{"compound": "CoFe2(PO4)3", "space_group": "No. 167", "method": "r2SCAN+U", "ΔEf [eV atom⁻¹]": -2.1}
{"compound": "AgCu4F8", "space_group": "No. 12", "method": "r2SCAN+U", "ΔEf [eV atom⁻¹]": -1.6}
{"compound": "Ga2Te2Se", "space_group": "Imm2", "method": "r2SCAN+rVV10", "ΔEf [eV atom⁻¹]": -0.5}
{"compound": "Y2H4Se", "space_group": "No. 166", "method": "DFT (r2SCAN)", "ΔEf [eV atom⁻¹]": -1.1}
{"compound": "ScAl2", "space_group": "No. 194", "method": "DFT (r2SCAN)", "ΔEf [eV atom⁻¹]": -0.5, "experiment": "ScAl2 (Fd-3m): formation enthalpy -141.6 kJ/mol (reaction calorimetry)"}
{"compound": "CsAgTc2O8", "space_group": "No. 12", "method": "DFT (r2SCAN)", "ΔEf [eV atom⁻¹]": -1.5}
{"compound": "Tl2VF4", "space_group": "No. 139", "method": "r2SCAN+U", "ΔEf [eV atom⁻¹]": -2.4}
{"compound": "BaGa2Ge2", "space_group": "No. 164", "method": "DFT (r2SCAN)", "ΔEf [eV atom⁻¹]": -0.4}
{"compound": "CH6F6N3P", "space_group": "No. 166", "method": "r2SCAN+rVV10", "ΔEf [eV atom⁻¹]": -1.5}
{"compound": "Zr6TiBi2", "space_group": "No. 189", "method": "DFT (r2SCAN)", "ΔEf [eV atom⁻¹]": -0.3}
{"compound": "GdScSi", "space_group": "No. 139", "method": "DFT (r2SCAN)", "ΔEf [eV atom⁻¹]": -0.7}
{"compound": "NdV2O6(IO3)", "space_group": "No. 57", "method": "DFT (r2SCAN)", "ΔEf [eV atom⁻¹]": -2.2}
{"compound": "Rb2BeH4", "space_group": "No. 62", "method": "DFT (r2SCAN)", "ΔEf [eV atom⁻¹]": -0.4}
{"compound": "Mo3Mn", "space_group": "No. 65", "method": "DFT (r2SCAN)", "ΔEf [eV atom⁻¹]": 0.1}
{"compound": "YMgAg", "space_group": "P-62m", "method": "DFT (r2SCAN)", "ΔEf [eV atom⁻¹]": -0.3}
{"compound": "SrCaFe2O5", "space_group": "No. 33", "method": "r2SCAN+U", "ΔEf [eV atom⁻¹]": -2.4}